| crystal | symmetry | system | method | result | experimental value |
|---|---|---|---|---|---|
| GaPd5Y | P4/mmm | - | r2SCAN meta-GGA | mass density 9.727 g cm⁻³; avg. NN distance rNN 2.621 Å; lattice parameter a 4.077 Å; lattice constant c 7.094 Å; mean distance between the gallium site and the 8 closest atoms 2.517 Å | - |
| GaAlN2 | P-4m2 | 2 + 2 superlattice | r2SCAN meta-GGA | mass density 4.745 g cm⁻³; avg. NN distance rNN 1.912 Å; lattice parameter a 3.140 Å; lattice constant c 8.854 Å; average distance from Al to its 4 nearest neighbors 1.896 Å; average distance from Ga to its 4 nearest neighbors 1.946 Å | - |
| GaAl4As3P2 | R3m | - | r2SCAN meta-GGA | mass density 3.524 g cm⁻³; avg. NN distance rNN 2.403 Å; lattice parameter a 3.955 Å; lattice constant c 48.45 Å; mean distance between the phosphorus site and the 4 closest atoms 2.396 Å | - |
| Cd5ZnO6 | R32 | - | r2SCAN meta-GGA | mass density 6.824 g cm⁻³; avg. NN distance rNN 2.135 Å; lattice parameter a 6.558 Å; lattice constant c 14.18 Å; average distance from Cd to its 5 nearest neighbors 2.279 Å; average distance from Zn to its 5 nearest neighbors 2.162 Å | - |
| InAlSb2 | R3m | - | r2SCAN meta-GGA | mass density 4.957 g cm⁻³; avg. NN distance rNN 2.715 Å; lattice parameter a 4.501 Å; lattice constant c 22.07 Å; minimum distance from In to any other atom 2.795 Å | - |
| YLaAg | Cmcm | - | r2SCAN meta-GGA | mass density 6.535 g cm⁻³; avg. NN distance rNN 3.112 Å; lattice parameter a 5.189 Å; b-axis length 12.54 Å; lattice constant c 5.241 Å; mean distance between the silver site and the 12 closest atoms 3.373 Å | - |
| C15 Co2Zr | Fd-3m | +1.6% uniaxial strain along [001] | r2SCAN meta-GGA | mass density 8.628 g cm⁻³; avg. NN distance rNN 2.547 Å; distance from cobalt to the closest atom in its first coordination shell 2.406 Å; maximum first-shell Co–neighbour separation r_max 2.432 Å; mean strain normal to the load axis -0.502 % | unstrained Co2Zr (Fd-3m): density 8.46 g/cm³ |
| KC | Immm | - | HSE06 hybrid DFT | mass density 1.605 g cm⁻³; avg. NN distance rNN 2.131 Å; b-axis length 6.029 Å; lattice constant c 7.338 Å; mean distance between the potassium site and the 6 closest atoms 3.057 Å | KC (I41/acd): density 1.62 g/cm³ (X-ray) |